Simulation summary

Compound & Case & Functional & AMSET hole mobility along the second-best axis at 600 K [cm²/(V s)] & Intrinsic hole–polar-phonon scattering rate at 600 K [per ps] & Mobility with 10²⁰ holes per cm³ at 600 K by AMSET [cm²/(V s)] & Conductivity with 10²⁰ holes per cm³ at 600 K by AMSET [S/cm] & Peak p-type ZT at 600 K with an assumed lattice thermal conductivity & Hole deformation potential [eV] \\
\hline
3R-ZrCl$_2$ & temperature: 600, carriers: holes, doping: 20 & r²SCAN & 156 & 19.2 & 36 & 582 & 1.94 & 0.7 \\